First-principles data

Si–O bond cleavage in SiF3-OSi(OH)3 (a cluster model of SiO2) by H3PO4 in aqueous solution, 1 further explicit water, etchant at 1 mol/L, associative path / r2SCAN-D4/SMD//B3LYP-D4 (remark: this method missed its lab check; in ωB97M-V/SMD it lies below a neighboring minimum, so is no barrier from that side) / Gibbs energy of the third transition state relative to the separated reactants (H transfer, 25 °C): 21.7 kJ/mol